Calculated properties

Within binary-encounter-Bethe (BEB) theory on G0W0 levels//ωB97X-D3(BJ), gaseous Pd(OH)2 (name: dihydroxopalladium) (remark: not checked against measurements) is found to have an electron collisional ionisation rate coefficient in a Maxwellian plasma with kT_e = 2 eV of 2.4e-16 m³/s, an electron collisional ionisation rate coefficient in a Maxwellian plasma with kT_e = 3 eV of 2e-15 m³/s, an electron collisional ionisation rate coefficient in a Maxwellian plasma with kT_e = 5 eV of 1.3e-14 m³/s and an electron collisional ionisation rate coefficient in a Maxwellian plasma with kT_e = 10 eV of 6.9e-14 m³/s.
Within binary-encounter-Bethe (BEB) theory on G0W0 levels//ωB97X-D3(BJ), gaseous CHClBrI (name: bromochloroiodomethane) (remark: not checked against measurements) is found to have an electron collisional ionisation rate coefficient in a Maxwellian plasma with kT_e = 2 eV of 5.4e-16 m³/s, an electron collisional ionisation rate coefficient in a Maxwellian plasma with kT_e = 3 eV of 4.3e-15 m³/s, an electron collisional ionisation rate coefficient in a Maxwellian plasma with kT_e = 5 eV of 2.6e-14 m³/s and an electron collisional ionisation rate coefficient in a Maxwellian plasma with kT_e = 10 eV of 1.2e-13 m³/s.
Within binary-encounter-Bethe (BEB) theory on G0W0 levels//ωB97X-D3(BJ), gaseous Rh(acac)(C2H4) (name: (acetylacetonato)(ethylene)rhodium) (remark: not checked against measurements) is found to have an electron collisional ionisation rate coefficient in a Maxwellian plasma with kT_e = 2 eV of 1.7e-15 m³/s, an electron collisional ionisation rate coefficient in a Maxwellian plasma with kT_e = 3 eV of 9.7e-15 m³/s, an electron collisional ionisation rate coefficient in a Maxwellian plasma with kT_e = 5 eV of 5e-14 m³/s and an electron collisional ionisation rate coefficient in a Maxwellian plasma with kT_e = 10 eV of 2.3e-13 m³/s.
gaseous dmap (name: 1-dimethylamino-2-propoxyl radical) was studied in binary-encounter-Bethe (BEB) theory on G0W0 levels//ωB97X-D3(BJ) (remark: not checked against measurements), where its electron collisional ionisation rate coefficient in a Maxwellian plasma with kT_e = 2 eV equals 4.4e-16 m³/s, its electron collisional ionisation rate coefficient in a Maxwellian plasma with kT_e = 3 eV equals 3.4e-15 m³/s, its electron collisional ionisation rate coefficient in a Maxwellian plasma with kT_e = 5 eV equals 2.2e-14 m³/s and its electron collisional ionisation rate coefficient in a Maxwellian plasma with kT_e = 10 eV equals 1.2e-13 m³/s.